Calculated properties

At the PBEsol level, Pd3As (space group I-4) shows a DOS near E_F (about ±0.4 eV) of 0.412 states/eV per atom.